Simulation summary

| Crystal | Space group | System | Functional | Remark | Axial ⁹¹Zr hyperfine coupling b (A∥ = a + 2b) [MHz] |
|---|---|---|---|---|---|
| m-ZrO2 | - | C_O, charge +2, spin 1, on the O site with 3 Zr at a mean 2.09 Å, about C1 symmetry, nucleus: Zr with 6 O at 2.09 to 2.26 Å and 1 C at 2.37 Å, 2.37 Å from the atom with the most spin | DD-PBE0 on HSE06 geometries | this charge is never the stable one; the ground state is unsure; the isotropic part lacks core polarization | -6.45 |
| HfZrO4 | Pc | La on Hf's site, polar orthorhombic phase, Hf and Zr in alternate (001) planes, charge 0, spin 1/2, about C1 symmetry, nucleus: Zr with 7 O at 2.05 to 2.23 Å, 3.18 Å from the atom with the most spin | r²SCAN on HSE06 geometries | a lower, rearranged state exists; the defect's images may have set the spin's place; the isotropic part lacks core polarization; in a test radical the isotropic part was over 25% off the all-electron value | -0.36 |